When the reaction [C3H4F3S]* + Hf(NMe2)4 → NMe2* + [C3H4F3S]Hf(NMe2)3 (Hf(NMe2)4 = tetrakis(dimethylamido)hafnium) at a full inhibitor layer of CF3C2H4SH (bound by CF3C2H4SH → C3H4SF3* + ½ H2; 6.1 per nm²) on bare W(110) surface (supercell area of 1.48 nm²) is calculated with rev-vdW-DF2//r2SCAN+rVV10 (remark: not checked against measurements; an inhibitor lifts off the surface, over an unknown barrier; from a constrained structure, not a true saddle), the transition-state energy (relative to the separated reactants) is 9.63 eV and the activation barrier (from the adsorbed state) is 10.14 eV. When the reaction Hf(NMe2)4 → Hf(NMe2)3* + NMe2* (Hf(NMe2)4 = tetrakis(dimethylamido)hafnium) at a full inhibitor layer of 1-octanethiol (bound by OctSH → C8H17S* + ½ H2; 5.7 per nm²), less one molecule per cell, on bare Ru(0001) surface (1.57 nm² surface unit cell, gas-phase pressure of 10 Pa) is calculated with transition-state theory on rev-vdW-DF2//r2SCAN+rVV10 (remark: not checked against measurements; from a constrained structure, not a true saddle; the final products' energy is unknown; the inhibitors move aside, over an unknown barrier; the reference layer relaxed to a lower form; with estimated vibrations), the log10 of the net rate per site in s⁻¹, ignoring competing reactions (150 °C) is -65.8, the log10 of the net rate per site in s⁻¹, ignoring competing reactions (250 °C) is -54.6 and the log10 of the net rate per site in s⁻¹, ignoring competing reactions (350 °C) is -46.8. When the reaction O-H* + Ru(EtCp)2 → O-Ru(EtCp)* + EtCpH (Ru(EtCp)2 = bis(ethylcyclopentadienyl)ruthenium) at a full inhibitor layer of butylphosphonic acid (bound by BuPO3H2 → PC4H10O3* + H*; 2.8 per nm²) on wz-CoO(0001) with 5.7 bridging OH nm⁻², as a model of the native oxide on cobalt (supercell area of 1.40 nm²) is calculated with r2SCAN+rVV10 (remark: not checked against measurements; an unconfirmed saddle), the transition-state energy (relative to the separated reactants) is 3.35 eV, the activation barrier (from the adsorbed state) is 4.34 eV and the shift of the transition-state energy by the inhibitor (inhibited less uninhibited surface, each at its best site) is 2.52 eV. When bis(ethylcyclopentadienyl)ruthenium adsorbed on a full inhibitor layer of 1,3-diisopropylimidazol-2-ylidene (bound by IiPr → C9H15N2* + ½ H2; 1.7 per nm²), less one molecule per cell, on clean TiN(100) (supercell area of 1.78 nm²) is calculated with transition-state theory on r2SCAN+rVV10 (remark: not checked against measurements; its electronic state is in doubt; with estimated vibrations), the Arrhenius activation energy of molecular desorption (250 °C) is 1.07 eV, the log10 of the prefactor of molecular desorption in s⁻¹ (250 °C) is 18.2, the log10 of the rate constant of molecular desorption in s⁻¹ (150 °C) is 5.5, the log10 of the rate constant of molecular desorption in s⁻¹ (250 °C) is 7.9 and the log10 of the rate constant of molecular desorption in s⁻¹ (350 °C) is 9.6. We ran transition-state theory on r2SCAN+rVV10 on the reaction [C4H9O3P]H* + Ru(EtCp)2 → [C4H9O3P]Ru(EtCp)* + EtCpH (Ru(EtCp)2 = bis(ethylcyclopentadienyl)ruthenium) at a full inhibitor layer of butylphosphonic acid (bound by BuPO3H2 + OH* → PC4H10O3* + H2O; 3.8 per nm²), less one molecule per cell, on disordered RuO2/Ru(0001) with 3.8 OH nm⁻², a stand-in for ruthenium's native oxide (1.57 nm² surface unit cell, gas-phase pressure of 10 Pa) (remark: not checked against measurements; one patch of a glass that a learned potential made; the reference layer relaxed to a lower form; with estimated vibrations) and found that its Arrhenius activation energy of desorption of the gaseous product (250 °C) is 0.92 eV, its log10 of the prefactor of desorption of the gaseous product in s⁻¹ (250 °C) is 18.0 and its log10 of the rate constant of desorption of the gaseous product in s⁻¹ (250 °C) is 9.1. We ran optB88-vdW//r2SCAN+rVV10 on the reaction [C6H6N]* + SiH2(NEt2)2 → NEt2* + [C6H6N]SiH2(NEt2) (SiH2(NEt2)2 = bis(diethylamino)silane) at a full inhibitor layer of aniline (bound by aniline → C6H6N* + ½ H2; 5.4 per nm²) on bare Cu(111) surface (supercell area of 1.48 nm²) (remark: not checked against measurements; a surface atom is drawn up, over an unknown barrier) and found that its reaction energy (from the separated reactants to the adsorbed products) is 1.20 eV. When the reaction Ru(EtCp)2 → C14H17Ru* + H* (by C-H scission; Ru(EtCp)2 = bis(ethylcyclopentadienyl)ruthenium) at a full inhibitor layer of trimethoxy(propyl)silane (bound by Si(nPr)(OMe)3 → SiC6H15O3* + ½ H2; 1.4 per nm²) on bare Co(0001) surface (supercell area of 1.47 nm²) is calculated with rev-vdW-DF2//r2SCAN+rVV10 (remark: not checked against measurements; an unconfirmed saddle; the inhibitors move aside, over an unknown barrier), the transition-state energy (relative to the separated reactants) is 0.22 eV, the activation barrier (from the adsorbed state) is 1.00 eV and the shift of the transition-state energy by the inhibitor (inhibited less uninhibited surface, each at its best site) is 0.61 eV. We ran transition-state theory on optB88-vdW//r2SCAN+rVV10 on the reaction N-H* + MoO2Cl2 → N-MoO2Cl* + HCl on aminated m-HfO2(001) slab carrying bridge-bonded NH2 (3.8 nm⁻²) and bridge-bonded OH (3.8 nm⁻²) (1.06 nm² surface unit cell, gas-phase pressure of 10 Pa) (remark: r2SCAN+rVV10 missed its lab check on sticking probabilities; a higher saddle may lie on the way; the slab has a lower form) and found that its log10 of the net rate per site in s⁻¹, ignoring competing reactions (150 °C) is 0.8, its log10 of the net rate per site in s⁻¹, ignoring competing reactions (250 °C) is 3.0, its log10 of the net rate per site in s⁻¹, ignoring competing reactions (350 °C) is 3.4 and its log10 of the net rate per site in s⁻¹, ignoring competing reactions (450 °C) is 2.8. When bis(ethylcyclopentadienyl)ruthenium adsorbed on a-Si3N4 with 4.3 F/nm² and 4.3 NH/nm² (1.16 nm² surface unit cell, gas-phase pressure of 10 Pa) is calculated with transition-state theory on r2SCAN+rVV10 (remark: not checked against measurements; crowded by its periodic images; one patch of a glass that a learned potential made; the slab has a lower form), the log10 of the equilibrium fractional coverage by the intact molecule, ignoring reactions (250 °C) is -5.9. When the reaction [C4H9S]* + ZnEt2 → Et* + [C4H9S]ZnEt (ZnEt2 = diethylzinc) at a full inhibitor layer of butanethiol (bound by BuSH → C4H9S* + ½ H2; 5.9 per nm²) on bare Mo(110) surface (supercell area of 1.54 nm²) is calculated with r2SCAN+rVV10 (remark: not checked against measurements; from a constrained structure, not a true saddle; the products lie above the transition state; the top may be a constrained point on the way into the layer), the transition-state energy (relative to the separated reactants) is 1.86 eV. When tetrakis(dimethylamido)hafnium adsorbed on a full inhibitor layer of ethanol (bound by EtOH → C2H5O* + ½ H2; 7.8 per nm²) on clean distorted cubic-phase TaN(100) (supercell area of 1.54 nm²) is calculated with optB88-vdW//r2SCAN+rVV10 (remark: not checked against measurements; its electronic state is in doubt; the ideal slab's distortion is peculiar to this cell), the molecular adsorption energy (negative if bound) is -0.78 eV. We ran transition-state theory on HSE06-D3(BJ)//r2SCAN+rVV10 on the reaction Ru(tmm)(CO)3 → Ru(tmm)(CO)2* + CO (Ru(tmm)(CO)3 = tricarbonyl(trimethylenemethane)ruthenium) at a full inhibitor layer of butylphosphonic acid (bound by BuPO3H2 + OH* → PC4H10O3* + H2O; 4.7 per nm²) on a-Ta2O5 (4.7 OH/nm²) (1.27 nm² surface unit cell, gas-phase pressure of 10 Pa) (remark: not checked against measurements; a structure isn't fully relaxed; from a constrained structure, not a true saddle; one patch of a glass that a learned potential made; other bonds change too; the inhibitors move aside, over an unknown barrier; the slab has a lower form; with estimated vibrations) and found that its log10 of the rate constant of the reaction from the adsorbed state in s⁻¹ (250 °C) is -87.1. When the reaction O-H* + AlH3(NMe3) → O-AlH2(NMe3)* + H2 (AlH3(NMe3) = trihydrido(trimethylamine)aluminium) at a full inhibitor layer of (dimethylamino)trimethylsilane (bound by SiMe3(NMe2) + H* → SiC3H9* + C2H7N; 0.7 per nm²) on methylated a-SiO2 (SiOCH model) with 2.8 Si-CH3 and 1.4 OH per nm² (supercell area of 1.45 nm²) is calculated with HSE06-D3(BJ)//r2SCAN+rVV10 (remark: not checked against measurements; one patch of a glass that a learned potential made; the slab may have a lower form), the transition-state energy (relative to the separated reactants) is 0.91 eV, the activation barrier (from the adsorbed state) is 1.51 eV, the shift of the transition-state energy by the inhibitor (inhibited less uninhibited surface, each at its best site) is 1.22 eV, the reaction energy (from the separated reactants to the adsorbed products) is -0.11 eV and the reaction energy (from the separated reactants to the separated products) is -0.20 eV. We ran rev-vdW-DF2//r2SCAN+rVV10 on tricarbonyl(2,3-dimethylbutadiene)ruthenium adsorbed on H-terminated Si(110) (one H per top-layer Si atom) (supercell area of 1.25 nm²) (remark: not checked against measurements) and found that its molecular adsorption energy (negative if bound) is -0.44 eV. When the reaction [C6H6N]* + HfCl4 → Cl* + [C6H6N]HfCl3 at a full inhibitor layer of aniline (bound by aniline + OH* → C6H6N* + H2O; 3.3 per nm²) on hydroxylated hexagonal La2O3(0001) (10.0 OH/nm²) (1.20 nm² surface unit cell, gas-phase pressure of 10 Pa) is calculated with transition-state theory on ωB97M-V//r2SCAN+rVV10 (remark: not checked against measurements; in the adsorbed product the ligand only bridges to the surface; other bonds change too; the slab has a lower form; the surface has many forms, and lower ones may exist; with estimated vibrations), the Arrhenius activation energy of desorption of the gaseous product (250 °C) is 1.48 eV and the log10 of the rate constant of desorption of the gaseous product in s⁻¹ (250 °C) is 6.5. We ran transition-state theory on r2SCAN+rVV10 on the reaction MoO2(acac)* + H2 → (MoO2(acac)·H2)* (with its H-H bond parted) on amorphous WO3 with 4.1 OH per nm² (a model of tungsten's native oxide), carrying the product of MoO2(acac)2 → MoO2(acac)* + acac* (1.46 nm² surface unit cell, gas-phase pressure of 10 Pa) (remark: not checked against measurements; a spin crossing wasn't calculated; one patch of a glass that a learned potential made; the path was followed in a higher electronic state; the precursor's own reaction is doubtful; with estimated vibrations) and found that its log10 of the prefactor of the reaction from the adsorbed state in s⁻¹ (250 °C) is 10.2 and its log10 of the rate constant of the reaction from the adsorbed state in s⁻¹ (250 °C) is -5.4. We ran transition-state theory on HSE06-D3(BJ)//r2SCAN+rVV10 on the reaction O-H* + Ru(tmm)(CO)3 → O-Ru(CO)3(tmm·H)* (Ru(tmm)(CO)3 = tricarbonyl(trimethylenemethane)ruthenium) at a full inhibitor layer of aniline (bound by aniline + OH* → C6H6N* + H2O; 2.7 per nm²), less one molecule per cell, on amorphous MoO3 with 4.1 OH/nm² (model of the native oxide on Mo) (1.46 nm² surface unit cell, gas-phase pressure of 10 Pa) (remark: not checked against measurements; from a constrained structure, not a true saddle; one patch of a glass that a learned potential made; with estimated vibrations) and found that its Arrhenius activation energy of the reaction from the adsorbed state (250 °C) is 1.22 eV, its log10 of the rate constant of the reaction from the adsorbed state in s⁻¹ (250 °C) is 1.4 and its log10 of the forward rate per site in s⁻¹, ignoring the reverse reaction (250 °C) is -2.6.